Simulation summary

1. Y2RuO6 in P21/c: HSE calculated Eg^dir 1.35 eV
2. Fe2WO6 in Pbcn: r²SCAN+U K0 174 GPa
3. Hf4SiN2 in Cmcm: r²SCAN volumetric mass density 12.45 g/cm3, E_hull (compound itself excluded from the hull) 85 meV/atom, cohesive energy 7.02 eV atom⁻¹, total DOS at the Fermi energy 0.38 per eV per atom
4. Mg2GaSbN4 in Pmn21, (230) surface: r²SCAN+rVV10 surface energy γ 1.6 J m⁻²
5. ZnSbO3 in R3: r²SCAN magnetic moment 0.0 μB per atom
6. Nb2AlC MAX phase in P63/mmc: r²SCAN, from the optical spectrum Drude plasma energy ħω_p 4.72 eV
7. Sr-Ag-In compound SrAg2In3 in C2/m: phonons alone in r²SCAN, at 300 K electron λ_mfp (300 K, r2SCAN) 8.2 nm
8. Th-Au compound Th3Au in Cmcm, (023)-oriented surface: r²SCAN+rVV10 work function φ 3.6 eV
9. HgGeN2 in Pna21, temperature: 300, mass of: Hg, mass: 112.4: Boltzmann equation in r²SCAN, with Hg's mass set to 112.4 relative coherence contribution to the lattice thermal conductivity at 300 K (BTE, r2SCAN, one element's mass changed) 2.83 %, 4-phonon to total scattering rate ratio τ_4ph⁻¹/τ_tot⁻¹ for heat-carrying modes with one element's mass rescaled (phonon BTE, r2SCAN, 300 K) 15.2 %, mean free path above which phonons carry half of the heat at 300 K (Boltzmann transport equation, r²SCAN, altered mass for one element) 95.9 nm, a-axis lattice thermal conductivity κ_lat at 300 K with mass substitution on one element (r2SCAN, phonon BTE) 5.15 W/mK, r2SCAN lattice thermal conductivity κ_lat in the b direction at 300 K from the Boltzmann transport equation with one element's mass altered 5.79 W/mK, c-axis lattice thermal conductivity at 300 K from the Boltzmann transport equation in r2SCAN with the atomic mass of one element altered 5.64 W/mK
10. Cu3KP3O8F6 in C2/c: r²SCAN+U+rVV10 (remark: the magnetic order is undecided) magnetic moment 0.1 μB per atom
11. Cu2InGaO4 in P-3m1: r²SCAN calculated bandgap energy 0.8 eV
12. Al2CS in I-42d: Boltzmann equation in r²SCAN r2SCAN BTE coherent share of κ_lat at 300 K 0.40 %, r2SCAN anisotropy ratio (max/min) of the lattice thermal conductivity κL at 300 K 1.12, minimum over directions of the r2SCAN lattice thermal conductivity (LTC) at 300 K 62.2 W/mK, r2SCAN average phonon linewidth-to-frequency ratio at 300 K 0.3 %, directionally averaged lattice thermal conductivity κL at 300 K from the r2SCAN phonon BTE 64.62 W/mK
13. praseodymium nickel silicide Pr3Ni4Si4 in Immm, gap: HSE06, wavelength: 193, period: 100, width: 30, height: 150: r²SCAN, with independent particles 193 nm refractive index (RI) of the film 1.79, imaginary part of the film's refractive index at 193 nm 2.12
14. delafossite copper indium oxide: DD-r²SCANH with spin-orbit coupling smallest vertical gap relative to the band gap Eg, both from DD-r2SCANH 0.93 eV
15. bismuth gold selenide BiAuSe in Pca2_1: r²SCAN+D4 formation enthalpy -0.1 eV atom⁻¹
16. N2S3O in Cc: r²SCAN+rVV10 magnetic moment 0.0 μB per atom
17. half-Heusler SnPtHf: r²SCAN+rVV10 shear modulus μ 75 GPa, E-modulus 194 GPa
18. CdI2-type hafnium(IV) sulfide: a model fitted to full electron-phonon transport (PBEsol, on bands fitted to HSE06's, with spin-orbit coupling) peak p-type power factor (PF) 5.8 μW/(cm K²)
19. HgMgSeS in P3m1, (01-12)-oriented surface: r²SCAN surface energy γ 0.4 J m⁻²
20. ErOBr in P4/nmm: r²SCAN+rVV10 r2SCAN-BTE phonon thermal conductivity at 300 K, maximised over all directions 9.58 W/mK
21. barium gallium oxide Ba5Ga6O14 in Cmc2_1: HSE calculated bandgap energy 4.6 eV
22. yttrium nickelate in Pnma: r²SCAN average volume per atom 11 Å³/atom
23. NaSn4Se8 in P-3m1: r²SCAN+rVV10, from the Fermi surface mean free-carrier plasma frequency ωpl 2.41 eV
24. magnesium cadmium telluride MgCd2Te3 in Imm2, temperature: 300: HSE highest principal lattice thermal conductivity at 300 K from the Peierls–Boltzmann equation with the HSE06 hybrid functional 5.77 W/mK, isotropic average of κl at 300 K in the absence of isotopic disorder (HSE06 Boltzmann transport calculation) 5.48 W/mK, four-phonon scattering fraction for heat-carrying phonons at 300 K (BTE, HSE06) 19.9 %, cutoff MFP giving half of the total lattice thermal conductivity at 300 K by the BTE with the HSE06 hybrid functional 190.2 nm, a-axis lattice thermal conductivity at 300 K (BTE, HSE06) 5.77 W/mK, lattice thermal conductivity along the b axis at 300 K from the Boltzmann transport equation with HSE06 5.00 W/mK
25. Ti5Si3N in P6_3/mcm: r²SCAN, from the optical spectrum Drude plasma energy ħω_p 2.61 eV
26. rubidium vanadium oxide RbV4O10 in C2/m: r²SCAN, from the optical spectrum Drude plasma energy ħω_p 0.87 eV
27. cesium palladium oxide CsPd2O3 in R-3m: r²SCAN r2SCAN-BTE κl ∥ a at 300 K 8.68 W/mK, b-axis κl at T = 300 K obtained by solving the BTE with the r²SCAN functional 8.68 W/mK, lattice thermal conductivity κL in the c direction at 300 K from the phonon BTE with the r2SCAN functional 1.88 W/mK, Λ at κ_cum/κL = 0.5 (r2SCAN phonon BTE, 300 K) 17.5 nm, mean κ_lat at 300 K with no phonon–isotope scattering (r2SCAN phonon BTE) 6.98 W/mK, proportion of heat-carrying phonon scattering due to four-phonon interactions in an r2SCAN BTE calculation at 300 K 6.8 %
28. B3 magnesium monoxide: r²SCAN K0 126 GPa; vs lab value: MgO (halite, Fm-3m): bulk modulus 162 GPa
29. AlZnSbTe in R3m: r²SCAN+rVV10 formation enthalpy -0.2 eV atom⁻¹
30. cobalt palladium arsenide CoPdAs4 in P2_1/c: r²SCAN ρph(300 K) along the best-conducting direction (r2SCAN) 62.83 uOhm cm, r2SCAN electrical resistivity anisotropy ratio (max/min) 1.52, ρph(77 K) from Ziman's formula with r2SCAN 11.46 uOhm cm, phonon-limited (1/ρ)(dρ/dT) at T = 300 K 0.364 % per K, τ_Drude (300 K, r2SCAN) 7.0 fs, ħω_p (r²SCAN) 3.06 eV
31. Al5Sb3Te3 in Pmm2: r²SCAN K0 39 GPa
32. pyrite-type cadmium peroxide: r²SCAN shear modulus μ 39 GPa, E-modulus 107 GPa